Simulation summary

orthorhombic Sn3GeO8 [Cmmm], substitutional gallium on the tin site (Ga(Sn)) (site 1 of 2), substitution level 1/6; r²SCAN+D3(BJ) (remark: doubtful: it includes the strain energy of another functional's geometry); substitution energy: 1.81 eV
hexagonal MoSSe [P-6m2], substitutional arsenic on the sulfur site (As(S)), substitution level 1/8; PBE+D3(BJ); substitution energy: 1.70 eV
monoclinic NaCuO2 [C2/m], substitutional magnesium on the sodium site (Mg(Na)), substitution level 1/12; DFT (PBE); substitution energy: -1.84 eV
Mo3Al2C [P4132], N substituting for C, 1 in 4; MACE-MPA-0 (machine-learned potential); substitution energy: -0.63 eV
trigonal SnSi2CGe2 [P3m1], substitutional bismuth on the germanium site (Bi(Ge)) (next to 3 Si and 1 Sn), substitution level 1/8; rev-vdW-DF2 (remark: doubtful: it includes the strain energy of another functional's geometry); substitution energy: 1.73 eV
Nb2CN [Pm], B substituting for C (site 1 of 3), 1 in 6; DFT (PBEsol); substitution energy: 0.12 eV
face-centered cubic Ag, gold substitutional (Au(Ag)), substitution level 1/27; SCAN (remark: doubtful: it includes the strain energy of another functional's geometry); substitution energy: -0.28 eV
SiSSe, substitutional bismuth on the selenium site (Bi(Se)) in a sheet, substitution level 1/12; DFT-LDA (remark: doubtful); substitution energy: 2.18 eV
cubic Ba2PbHfO6 [Fm-3m], substitutional antimony on the lead site (Sb(Pb)), substitution level 1/4; SCAN (remark: doubtful: it includes the strain energy of another functional's geometry); substitution energy: -1.26 eV
C15 YIr2, substitutional copper on the iridium site (Cu(Ir)), substitution level 1/16; DFT (PBEsol); substitution energy: 0.52 eV
VSiC2 [P3m1], Ga substituting for Si, 1 in 9; DFT (PBE); substitution energy: 1.13 eV
rhombohedral Cd2Zn3S3Te2 [R3m], substitutional antimony on the tellurium site (Sb(Te)) (site 2 of 2), substitution level 1/8; DFT-LDA (remark: doubtful: it includes the strain energy of another functional's geometry); substitution energy: 1.29 eV
rhombohedral Ti3Ni4 [R-3], substitutional copper on the nickel site (Cu(Ni)) (12-fold site), substitution level 1/16; MACE-MPA-0 (machine-learned potential); substitution energy: 0.63 eV
cubic PtPdSi [F-43m], substitutional germanium on the silicon site (Ge(Si)), substitution level 1/8; DFT (PBE); substitution energy: 0.81 eV
monoclinic Mo4S3Te5 [Cm], substitutional selenium on the sulfur site (Se(S)) (site 3 of 3), substitution level 1/6; revTPSS (remark: doubtful: it includes the strain energy of another functional's geometry); substitution energy: 0.23 eV
trigonal NbSiC2 [P3m1], substitutional molybdenum on the niobium site (Mo(Nb)) (site 2 of 2), substitution level 1/8; r2SCAN meta-GGA; substitution energy: 0.88 eV
rhombohedral LaSc2RuO6 [R3], substitutional germanium on the ruthenium site (Ge(Ru)), substitution level 1/4; r2SCAN meta-GGA (remark: doubtful: it includes the strain energy of another functional's geometry); substitution energy: -2.29 eV
Hf2S3Se [P3m1], As substituting for S (site 3 of 3), 1 in 12; r²SCAN+D3(BJ); substitution energy: 2.92 eV
orthorhombic MgAlB4 [Immm], substitutional gallium on the aluminum site (Ga(Al)), substitution level 1/4; LAK (remark: doubtful: it includes the strain energy of another functional's geometry); substitution energy: 1.43 eV
trigonal NbMoSe2Te2 [P3m1], substitutional vanadium on the molybdenum site, substitution level 1/4; rev-vdW-DF2; substitution energy: 0.00 eV
monoclinic HfZrTi2Si8 [Cm], substitutional tungsten on the titanium site (W(Ti)), substitution level 1/4; PET-OMat-S (machine-learned potential); substitution energy: 1.76 eV
GeSi5N8 [R-3m], C substituting for N (next to 4 Si), 1 in 16; r²SCAN+D3(BJ) (remark: doubtful: it includes the strain energy of another functional's geometry); substitution energy: 4.15 eV
cubic LaCu2In [Fm-3m], substitutional platinum on the copper site (Pt(Cu)), substitution level 1/16; r2SCAN meta-GGA; substitution energy: -1.01 eV
PtSnS [P213], N substituting for S, 1 in 8; DFT (PBEsol); substitution energy: 3.35 eV
trigonal ZrPt2Se6 [P-3m1], substitutional iodine on the selenium site (I(Se)) (site 2 of 3), substitution level 1/24; rev-vdW-DF2 (remark: doubtful: the reference from which the result counts may be unsound); substitution energy: 0.49 eV
hexagonal K2Hg2BiSb [P-6m2], substitutional cadmium on the mercury site (Cd(Hg)) (next to 3 Sb), substitution level 1/8; PET-OMat-S (machine-learned potential); substitution energy: -0.08 eV
In3GaN4 [P3m1], O substituting for N (site 2 of 4), 1 in 16; LAK (remark: doubtful: it includes the strain energy of another functional's geometry); substitution energy: -2.34 eV
tetragonal Li4SrSe2Br2 [P4/mmm], substitutional chlorine on the selenium site (Cl(Se)), substitution level 1/8; DFT (PBEsol); substitution energy: 0.40 eV
Bi3SbSeTe5 [P1], Hg substituting for Sb, 1 in 4; r²SCAN+rVV10; substitution energy: 0.53 eV
orthorhombic BiSeI [Pnma], substitutional sulfur on the iodine site (S(I)), substitution level 1/8; rev-vdW-DF2; substitution energy: 1.85 eV
orthorhombic Li2GeO3 [Cmc21], substitutional aluminum on the germanium site (Al(Ge)), substitution level 1/6; PET-OMat-S (machine-learned potential); substitution energy: -1.18 eV
ThNi2 [Fd-3m], Pt substituting for Ni, 1 in 16; r2SCAN meta-GGA; substitution energy: -1.34 eV